DFT results

rhombohedral Ga₂TeSe (space group R3m), substitutional I on the Te site, ε_biaxial = -1%, strain plane (0001) in the ordered-cell basis, doping level 1/7
functional: optB88-vdW
remark: doubtful: it includes the strain energy of another functional's geometry
substitution energy: 0.43 eV

trigonal AlGa₃SrBa (space group P3m1), substitutional Na on the Sr site, site fraction 1/4
functional: revPBE
remark: doubtful: it includes the strain energy of another functional's geometry
substitution energy: 1.32 eV

rhombohedral SnPbPCl (space group R3m), substitutional S on the P site, site fraction 1/7
functional: PBEsol
substitution energy: -0.51 eV

cubic ZnLi₃ (space group Fm3̄m), substitutional Bi on the Zn site, site fraction 1/8
functional: MACE-MPA-0 (machine-learned potential)
substitution energy: -1.41 eV